Calculated properties

We ran r2SCAN on monoclinic O₅SnW (Cc) (-3% uniaxial strain along [010]) and found that its calculated Eg is 1.84 eV.

When a sheet of HfPt3Se8 is calculated with GFN1-xTB (tight binding), the calculated Eg is 0.68 eV.

When cubic Cs₂F₆Si (Fm3̄m) (+2% uniaxial strain along [111], other dimensions held) is calculated with HSE06, the calculated Eg is 9.31 eV.

We ran PBE0 on zinc-blende GaN (F-43m) and found that its calculated Eg is 3.58 eV. Measurements on it find a band gap of 3.3 eV (zincblende, 0 K).